DFT results

| Crystal | Space group | System | Method | Remark | Result |
|---|---|---|---|---|---|
| Al2WO6 | P42/mnm | neutral vacancy on the aluminum sublattice, μ_Al at the Al-rich limit | DFT (r2SCAN) | - | E_f 11.41 eV |
| CsLiHgS2 | Cmme | Hg vacancy | r2SCAN+rVV10 with HSE06 band edges | - | number of unpaired electrons per defect of charge +1 1; number of unpaired electrons per defect of charge 0 0.00; number of unpaired electrons per defect of charge -2 0.00 |
| CuBSeS | Cc | sulfur antisite on the boron site | r2SCAN with HSE06 band edges | further charges may be stable | number of unpaired electrons per defect of charge 0 1; number of unpaired electrons per defect of charge -1 0.00; number of unpaired electrons per defect of charge -2 1; number of unpaired electrons per defect of charge -3 0.00 |
| Rb2PdF6 | Fm-3m | rubidium-site barium | r2SCAN with HSE06 band edges | further charges may be stable; Its formation energy is below zero at every Fermi level, so either the crystal takes up this defect in bulk, or a competing phase that would limit it isn't listed | zero-phonon line for hole capture in charge state 0 2.25 eV; Franck–Condon relaxation energy on hole trapping by the 0 charge state 1.52 eV; mean energy of the phonons coupled to hole capture by a centre of charge 0 43 meV; Huang–Rhys factor S (lower bound, hole capture, q = 0) 35.3; classical barrier height E_b for nonradiative h⁺ capture at q = 0 0.09 eV; PL band maximum ħω_max for radiative capture of a VBM hole in charge state 0 0.73 eV |
| cuprite cuprous oxide | - | magnesium–vacancy complex (Mg_Cu–V_O) | DFT (r2SCAN) | Mg_Cu–v_O(0) has rearranged away from the named sites | (-/0) thermodynamic transition level above the valence band edge 0.66 eV |
| Cu2HgSiTe2Se2 | C2 | silicon-site phosphorus | r2SCAN+rVV10 with HSE06 band edges | - | number of unpaired electrons per defect of charge +1 0.00; number of unpaired electrons per defect of charge 0 1 |
| AgSiF5 | C2/c | (010) slab, terminated by 2 F over Ag | DFT (r2SCAN) | - | specific surface energy 0.14 J m⁻² |
| sodalite-type Mg4P6N12S | - | (211) slab, terminated by half a layer of N over N, from the bulk band edges | DFT (r2SCAN) | - | EA 1.08 eV |
| MgAl2SiN4 | I-42m | (101) surface, ending in half a plane of Mg over N | DFT (r2SCAN) | - | calculated electronic band gap of the surface 1.80 eV |
| double perovskite calcium magnesium tungstate | - | (001) slab, terminated by 2 O over MgW, from the bulk band edges | hybrid DFT (HSE06) | - | EA 2.78 eV |
| Ag2Ga2Se3S | C2 | (001) surface, ending in Ag over Se, from the bulk band edges | DFT (r2SCAN) | - | EA 4.49 eV |
| tribarium silicate | I4/mcm | vacancy on the silicon sublattice, optimal growth conditions for forming the defect | r2SCAN with HSE06 band edges | further charges may be stable | formation energy with the Fermi level at midgap 0.09 eV |
| Y6MoO12 | R-3 | hydrogen in an interstitial position | r2SCAN with HSE06 band edges | further charges may be stable | (0/+) thermodynamic transition level above the valence band edge 2.60 eV; (0/+) thermodynamic transition level below the conduction band edge 1.04 eV |
| double perovskite barium dysprosium niobate | - | (100) slab, terminated by DyNbO4 over O, from the bulk band edges | DFT (r2SCAN) | 4f levels left out | valence band maximum below the vacuum level 5.55 eV |
| Cu2CdGeTe3S | Cm | tellurium antisite on the sulfur site, optimal growth conditions for forming the defect | r2SCAN+rVV10 with HSE06 band edges | - | formation energy with the Fermi level at midgap 0.01 eV |
| Ga0.933B0.067N | P63mc | random solid solution | hybrid DFT (HSE06) | - | calculated E_gap 3.39 eV |